Computed values

Formula	Space group	System	Functional	Remark	Result
FeIr2Ni	P4/mmm, no. 123	-	GGA-PBE	not the ground state; doubtful	net spin moment 0.84 μ_B/atom
InS	-	sheet, +0.8% biaxial strain in its plane	HSE	-	theoretical electronic band gap 2.78 eV
VZn3	Pm-3m, no. 221	-	WC	-	bulk modulus 142 GPa
ordered W0.5Mo0.5	Cmme, no. 67	+3% biaxial strain in the (100) plane	EAM (force field)	-	E_strained − E_unstrained 45.10 meV atom⁻¹; average in-plane normal stress (+ tensile, − compressive) 14.59 GPa
ordered Si0.5Ge0.5	R-3m, no. 166	-	optB88-vdW	-	electron band mass 0.04 m0
ordered Mg0.5Zn0.5O	R-3m, no. 166	-	PBEsol+U	-	volume 9.2 Å³/atom
BaSrTi2O6	Imm2	+3.6% biaxial strain in the (010) plane	GGA-PBE	-	reciprocal of the direction-averaged inverse hole effective mass 1.378 m0; E_strained − E_unstrained 11.66 meV atom⁻¹; average in-plane normal stress (+ tensile, − compressive) 3.667 GPa
defect chalcopyrite HgAl2Se4	I-4, no. 82	-3% biaxial strain in the (110) plane	GGA-PBEsol	-	theoretical smallest direct gap 1.290 eV
Y2In3N5	Immm	-	PET-MAD-S 1.6 (machine-learned potential)	-	bulk modulus 161 GPa
AgCuPdSn	F-43m, no. 216	-	DFT-LDA	doubtful: it includes the strain energy of another functional's geometry	formation energy -0.14 eV/atom
rutile CoF2	-	-	RPBE	not the ground state	net spin moment 1.00 μ_B/atom
SrFe2As2O8	R-3, no. 148	-	PBE+U	-	theoretical gap between occupied and unoccupied bands at the sampled k-points (may overestimate the band gap, reported as 0 below 0.1 eV) 0.22 eV